DFT results

HSE06 hybrid DFT run on nickel tin telluride (NiSnTe4) in #10 finished: computed bandgap energy = 0.0 eV
r2SCAN meta-GGA run on intermetallic Ca2In3Ga2 in #12 finished: modulus of the gallium nuclear quadrupole coupling e²Qq/h = 15.2 MHz, Ga NQR frequency ν_NQR (highest line) = 7.74 MHz
r2SCAN+rVV10 run on lanthanum scandium arsenide (LaScAs) in #129 finished: 4s-projected electron count per As site in the occupied bands = 1.5, mean energy of the filled arsenic 4s states measured from the Fermi level = -11.12 eV, 4p-projected electron count per As site in the occupied bands = 3.8, mean energy of the filled arsenic 4p states measured from the Fermi level = -3.25 eV
r2SCAN meta-GGA run on silver scandium zirconium sulfide (Ag2ScZr2S6) in #162 finished: E_form = -1.4 eV/atom
r2SCAN shifted to the HSE06 gap+SOC run on NaPbBrF2 in #99 finished: refractive index at 589 nm (E ⊥ c) = 1.91, refractive index for 589 nm light polarised parallel to the c-axis = 1.77
r2SCAN meta-GGA run on Ba2ZnRhO6 in Fm-3m finished: DOS effective mass md* of the conduction band = 1.6 m_e, 300 K effective density of conduction-band states NC = 5.1e+19 cm⁻³, energy distance to the next-lowest conduction band with the same spin orientation = 0.29 eV, mh = 2.4 m_e, density of states effective mass of holes = 4.0 m_e, effective density of states for holes at T = 300 K = 2e+20 cm⁻³
r2SCAN meta-GGA run on intermetallic HfRuRhGa in #216 finished: mean Hf Bader volume = 11.9 Å^3, mean Ru Bader volume = 18.1 Å^3, mean Rh Bader volume = 18.0 Å^3, mean Ga Bader volume = 12.5 Å^3
r2SCAN meta-GGA run on Ni5Zn4In in P4/mmm finished: orbital-resolved DOS at EF for Ni 3d (eV⁻¹ per Ni atom) = 0.73, orbital-resolved DOS at EF for Zn 3d (eV⁻¹ per Zn atom) = 0.012, orbital-resolved DOS at EF for In 5s (eV⁻¹ per In atom) = 0.051, orbital-resolved DOS at EF for In 5p (eV⁻¹ per In atom) = 0.30